Computed values

According to PBEsol, the neutral indium vacancy (V(In)) (next to 4 In and 8 Sc) in tetragonal In₃Sc₂ (P4/m) (supercell size: 30 atoms) has a DOS near EF (about ±0.4 eV) of 0.765 states/eV per atom. According to LDA, neutral titanium on the zinc site (Ti(Zn)) (next to 3 Ti and 8 Zn) in rhombohedral Zn₆Ti (R3̄m) (supercell size: 28 atoms) has a DOS near EF (about ±0.4 eV) of 0.488 states/eV per atom. According to PBEsol, a sodium dopant on a zirconium site (Na(Zr)) (8-fold site) in hexagonal CuZr₅Sb₃ (P6₃/mcm) (substitution level 1/20) has a DOS near EF (about ±0.4 eV) of 0.567 states/eV per atom. At the AM05 level, monoclinic Ni₃Pt₂Si₂ (C2/m) shows a DOS near EF (about ±0.4 eV) of 0.542 states/eV per atom. At the PBEsol level, a niobium dopant on a titanium site (Nb(Ti)) in hexagonal Ti₂Hf₃Sb₃ (P6₃/mcm) (12.5% Nb substitution) shows a DOS near EF (about ±0.4 eV) of 0.836 states/eV per atom. At the HISS level, the neutral hydrogen interstitial (Hᵢ) in tetragonal Sc₄Y₂Ge₃O₂ (I4/mmm) (supercell size: 33 atoms) shows a DOS near EF (about ±0.4 eV) of 0.340 states/eV per atom. According to WC, a sulfur dopant on a tellurium site (S(Te)) (5-fold site) in a sheet of InSbTe₂ (substitution level 1/16) has a DOS near EF (about ±0.4 eV) of 0.293 states/eV per atom. At the rev-vdW-DF2 level, a neutral Al vacancy (next to 6 Al, 2 Mo, 2 Nb and 2 Ti) in TiNbMoAl5 (P4/mmm) (32-atom cell) shows a DOS near EF (about ±0.4 eV) of 0.581 states/eV per atom. At the PBEsol level, the neutral gold vacancy (V(Au)) (site 2 of 4) in triclinic Ag₄Au₇Pd (P1̄) (supercell size: 24 atoms) shows a DOS near EF (about ±0.4 eV) of 0.295 states/eV per atom. According to r2SCAN, a nitrogen dopant on an oxygen site (N(O)) (3-fold site) in rhombohedral TbC₃O₆H₃ (R3m) (16.7% N substitution) has a DOS near EF (about ±0.4 eV) of 0.087 states/eV per atom, a spin polarisation near the Fermi level of -99.99 %, a total spin magnetic moment of the cell of 7 Bohr magnetons and a highest spin moment of any atom of 5.916 Bohr magnetons. According to HSE06, a neutral indium interstitial (Inᵢ) in hexagonal BiInMg₁₄ (P6̄m2) (supercell size: 48 atoms) has a DOS near EF (about ±0.4 eV) of 0.369 states/eV per atom. According to r2SCAN+rVV10, the neutral platinum vacancy (V(Pt)) (next to 3 Ga, 4 Pt and 4 Y) in trigonal Ga₂PdPt₃Y₂ (P3m1) (supercell size: 32 atoms) has a DOS near EF (about ±0.4 eV) of 0.486 states/eV per atom. At the HSE06 level, tetragonal Al₂Pt₂Ba (I4/mmm) shows a DOS near EF (about ±0.4 eV) of 0.392 states/eV per atom. According to HSE06+D3(BJ), neutral zirconium on the platinum site (Zr(Pt)) (next to 3 Se and 3 Te) in trigonal Pt₂ZrSe₄Te₂ (P3m1) (supercell size: 36 atoms) has a DOS near EF (about ±0.4 eV) of 0.121 states/eV per atom. According to r2SCAN, tetragonal PtRu₃Y₂Si₄ (P4̄m2) has a DOS near EF (about ±0.4 eV) of 0.403 states/eV per atom. According to HSEsol, neutral zirconium on the titanium site (Zr(Ti)) (site 2 of 2) in monoclinic ordered Hf₀.₃₇₅Zr₀.₃₇₅Ti₀.₂₅N (Cm) (supercell size: 48 atoms) has a DOS near EF (about ±0.4 eV) of 0.294 states/eV per atom. According to HSE06, an yttrium dopant on a lanthanum site (Y(La)) in tetragonal Ga₃NiLa (I4mm) (substitution level 1/5) has a DOS near EF (about ±0.4 eV) of 0.362 states/eV per atom. At the SOGGA11 level, tetragonal AlCo₅NbTi (P4/mmm) shows a DOS near EF (about ±0.4 eV) of 0.688 states/eV per atom, a spin polarisation near the Fermi level of -17.86 % and a highest spin moment of any atom of 0.473 Bohr magnetons. According to HSE12, the neutral scandium vacancy (V(Sc)) in cubic CuNi₄Sc (F4̄3m) (supercell size: 24 atoms) has a DOS near EF (about ±0.4 eV) of 0.541 states/eV per atom. At the rVV10 level, the neutral selenium vacancy (V(Se)) (4-fold site) in tetragonal SnYSe₂O (P4/nmm) (supercell size: 30 atoms) shows a DOS near EF (about ±0.4 eV) of 0.221 states/eV per atom. At the PBEsol level, a scandium dopant on a calcium site (Sc(Ca)) in tetragonal Sn₄Pd₃IrCa₂ (P4̄m2) (substitution level 1/8) shows a DOS near EF (about ±0.4 eV) of 0.470 states/eV per atom. According to vdW-DF-cx, Sn substituting for Ga in Ca2Ga2Al5 (P4/mmm) (1 in 8) has a DOS near EF (about ±0.4 eV) of 0.337 states/eV per atom. According to v2-sregTM, the neutral sulfur vacancy (V(S)) (4-fold site) in orthorhombic HfSc₂S₄ (Cmmm) (supercell size: 28 atoms) has a DOS near EF (about ±0.4 eV) of 0.439 states/eV per atom. According to r2SCAN+SOC, the neutral nitrogen interstitial (Nᵢ) in orthorhombic RhMgSi₂ (Cmcm) (supercell size: 32 atoms) has a DOS near EF (about ±0.4 eV) of 0.243 states/eV per atom.